DFT results

cubic B1 Mn2 Pt6 [Fm-3m, No. 225] | r2SCAN | bulk modulus 217 GPa
orthorhombic Ge7 Re3 [Cmcm, No. 63] | r2SCAN | calculated E_gap 0.00 eV
tetragonal Cu4 In3 Ni1 Te8 [P-4, No. 81] | r2SCAN | calculated E_gap 0.00 eV
orthorhombic B2 Si1 Ta2 [Pmmn, No. 59] | r2SCAN | density 11.94 g/cm3 | cohesive energy 7.28 eV atom⁻¹ | D(E_F) 0.181 per eV per atom
Sr2CaF6 [I4/mmm] | r2SCAN+rVV10 | average volume per atom 15.1 Å3/atom
orthorhombic Ac1 N3 W1 [Pca21, No. 29] | HSE06 | magnetic moment per atom 0.00 Bohr magnetons per atom
trigonal K1 Li5 Nb6 O12 [P31m, No. 157] | r2SCAN | modulus of rigidity 99 GPa | modulus of elasticity 243 GPa
chalcopyrite-ordered In0.5Ga0.5As | r2SCANh | calculated smallest direct band-gap energy E_g,dir 0.94 eV | calculated band gap with SOC 0.84 eV | density 5.50 g/cm3 | formation energy with respect to competing phases 10 meV per atom; vs lab value: In0.5Ga0.5As (alloy): band gap = 0.8 eV (polycrystal, 100 K, direct, n = 5e16 to 2.5e18 cm-3, photoconductivity); In0.5Ga0.5As (alloy, F-43m): band gap = 0.72 eV (polycrystal, 300 K, direct, n = 5e16 to 2.5e18 cm-3, photoconductivity)
monoclinic C6 Ti5 V4 [C2/m, No. 12] | r2SCAN | modulus of rigidity 137 GPa | modulus of elasticity 338 GPa
triclinic Ag8 At1 In8 S7 Sb1 Te7 [P1, No. 1] | HSEsol | calculated E_gap 0.80 eV
tetragonal O4 Pt1 Zn2 [P4122, No. 91], (110) facet | r2SCAN | IP 5.68 eV
trigonal Hg4 Mg8 O11 Ti8 [P-3m1, No. 164] | r2SCAN | average volume per atom 12.4 Å3/atom
Yb4Os7Ge6 [Im-3m] | r2SCAN | average volume per atom 16.6 Å3/atom
rhombohedral Ca2 Pt9 Sc8 [R-3m, No. 166], temperature: 1200 | PET-MAD, by classical dynamics | average linear CTE (300–1200 K, MD with a universal MLIP) 15.3 10⁻⁶/K
rhombohedral Re3 Ta1 Zr2 [R-3m, No. 166] | r2SCAN | heat of formation -0.40 eV atom⁻¹
rhombohedral Hf1 K2 Pd3 Se6 [R-3m, No. 166], start: r²SCAN | GW (G0W0@r2SCAN) | calculated E_gap 1.35 eV
orthorhombic Dy1 Na1 O6 Ti2 [Pmn21, No. 31] | r2SCAN | bulk modulus 176 GPa
orthorhombic Al1 B2 W2 [Cmmm, No. 65] | r2SCAN | heat of formation -0.30 eV atom⁻¹
rhombohedral C1 N1 Zr2 [R-3m, No. 166] | r2SCAN | average volume per atom 12.6 Å3/atom
Ga2Te3 [P61] | HSE06 | calculated smallest direct band-gap energy E_g,dir 1.43 eV
hexagonal Na1 Nb1 O2 [P63/mmc, No. 194] | HSE06 | calculated smallest direct band-gap energy E_g,dir 2.41 eV
hexagonal Ge4 Pd6 Sm1 [P-6m2, No. 187] | r2SCAN | bulk modulus 151 GPa
orthorhombic ordered Hg0.5Cd0.5Te0.75Se0.25 [Pmm2, No. 25] | r2SCAN+rVV10 | heat of formation -0.36 eV atom⁻¹
WTeO6 [P21/c] | r2SCAN+U | modulus of rigidity 110 GPa | modulus of elasticity 232 GPa